Simulation summary

| Formula | System | Theory | Remark | Thermochemical threshold energy at 0 K [eV] |
|---|---|---|---|---|
| the gas-phase dissociative electron attachment e⁻ + Ir(hfac)(CO)2 → Ir(CO)2⁻ + hfac | hfac: hexafluoroacetylacetonato | B2GP-PLYP-D3(BJ)//ωB97X-D3(BJ) | not checked against measurements | 2.62 |
| GeCl⁺ + NH2 + 2e⁻ channel in electron ionization of gas-phase GeCl(NH2) | - | ωB97M-V//ωB97X-D3(BJ) | not checked against measurements | 11.06 |
| gas-phase dipolar dissociation e⁻ + SnH2Br → SnH2⁺ (ion–neutral complex) + Br⁻ + e⁻ | - | ωB97M-V//ωB97X-D3(BJ) | not checked against measurements | 6.74 |
| gas-phase dissociative ionization e⁻ + BMe2(NHtBu) → BMe2⁺ + NHtBu + 2 e⁻ | - | PBE0-D3(BJ)//ωB97X-D3(BJ) | not checked against measurements | 11.41 |
| the gas-phase ion-pair formation e⁻ + iPrCpH → C8H11⁺ (SMILES C[C](C)C1=CC=CC1) + H⁻ + e⁻ | parent molecule: 1-isopropylcyclopentadiene | r2SCAN-D4//ωB97X-D3(BJ) | not checked against measurements | 8.61 |
| gas-phase dissociative ionization e⁻ + SiH2(nPr) → SiH(nPr)⁺ + H + 2 e⁻ | - | B2GP-PLYP-D3(BJ)//ωB97X-D3(BJ) | not checked against measurements | 10.64 |
| the gas-phase dissociative electron attachment e⁻ + toluene → CH2Ph + H⁻ | - | B2GP-PLYP-D3(BJ)//ωB97X-D3(BJ) | not checked against measurements; spin-contaminated | 3.38 |
| the gas-phase dissociative electron attachment e⁻ + LiI → Li + I⁻ | - | B2GP-PLYP-D3(BJ)//ωB97X-D3(BJ) | not checked against measurements | 0.54 |
| TiCl(NH2)2⁺ + NH2 + 2e⁻ channel in electron ionization of gas-phase TiCl(NH2)3 | - | B2GP-PLYP-D3(BJ)//ωB97X-D3(BJ) | not checked against measurements | 10.74 |
| the gas-phase dissociative ionization e⁻ + NClBr → NCl⁺ + Br + 2 e⁻ | - | B2GP-PLYP-D3(BJ)//ωB97X-D3(BJ) | not checked against measurements | 12.22 |
| gas-phase reaction e + SiI → I⁺ + Si + 2e | - | ωB97M-V//ωB97X-D3(BJ) | not checked against measurements | 13.31 |
| reaction MoO2FCl(g) + e⁻ → MoOFCl(g) + O⁻(g) | - | ωB97M-V//ωB97X-D3(BJ) | not checked against measurements; unsure, as CCSD(T) disagrees | 4.42 |
| gas-phase negative ion formation via e⁻ + CH2FBr → CH2F⁻ + Br | - | r2SCAN-D4//ωB97X-D3(BJ) | not checked against measurements | 2.85 |
| gas-phase ion-pair formation e⁻ + AlMeCl → AlMe⁺ + Cl⁻ + e⁻ | - | r2SCAN-D4//ωB97X-D3(BJ) | not checked against measurements | 7.93 |
| gas-phase dissociative ionization e⁻ + W(OMe)3 → W(OMe)2 + OCH3⁺ (rearranged) + 2 e⁻ | - | PBE0-D3(BJ)//ωB97X-D3(BJ) | not checked against measurements; a ground state's spin is unsure | 10.92 |
| CF3⁺ + NF2 + 2e⁻ channel in electron ionization of gas-phase CF3NF2 | parent molecule: pentafluoromethylamine | ωB97M-V//ωB97X-D3(BJ) | - | 11.65 |